Simulation summary

Q: What does r2SCAN with HSE06 band edges give for an O-site vacancy in monoclinic lanthanum dititanate (2a position with (x, y, z) = (0.4, 0.76, 0.06)) (remark: further charges may be stable)?
A: The unpaired electrons (charge +2) is 0.00, the unpaired electrons (charge +1) is 1 and the unpaired electrons (charge 0) is 0.00.

Task: estimate the DFT-r2SCAN result for a self-trapped electron in clinopyroxene ZnSiO3 [C2/c] (remark: no self-trapped carrier was found).
Answer: trapping energy 0.00 eV

Q: What does r2SCAN with HSE06 band edges give for Be on Al's site in berlinite (AlPO4) [P3121] (in the growth that favours it most) (remark: further charges may be stable)?
A: The formation energy with Fermi level at valence band top (charge 0) is 1.25 eV and the formation energy with Fermi level at valence band top (charge -1) is 3.84 eV.

Q: What does DFT-r2SCAN give for the (001) facet of scheelite-type potassium pertechnetate (top layer 2 O, then KTc, from the bulk band edges)?
A: The electron affinity is 4.24 eV.

Q: What does DFT-r2SCAN give for a defect pair of N substituting for O and Ca substituting for Al in α-alumina [R$\bar{3}$c, rhombohedral] (remark: Ca_Al–N_O(+4) can rearrange into a lower defect; Ca_Al–N_O(+4) may not be converged; the host may rearrange around Ca_Al–N_O(+4))?
A: The binding energy (positive if they attract) (Ca_Al(+1) + N_O(+3) → Ca_Al–N_O(+4)) is 1.74 eV.

Task: estimate the r2SCAN+U result for the (110) facet of trirutile cobalt tantalate (top layer 2 O, then O).
Answer: computed gap at face 2.43 eV

Task: estimate the r2SCAN+rVV10 result for the (20$\bar{1}$) facet of Ba$_{3}$Cu$_{2}$As$_{4}$ [C2/m, monoclinic] (top layer BaAs, then As).
Answer: work function 3.52 eV

Task: estimate the DFT-r2SCAN result for a defect pair of Ta substituting for Hf and Si substituting for Hf in ordered Hf$_{0.5}$Zr$_{0.5}$O$_{2}$ [Pc, monoclinic] (ordered alloy phase).
Answer: binding energy (positive if they attract) (Si_Hf(+1) + Ta_Hf(+1) → Si_Hf–Ta_Hf(+2)) 0.17 eV, binding energy (positive if they attract) (Si_Hf(0) + Ta_Hf(+1) → Si_Hf–Ta_Hf(+1)) 0.38 eV and binding energy (positive if they attract) (Si_Hf(-1) + Ta_Hf(0) → Si_Hf–Ta_Hf(-1)) 0.36 eV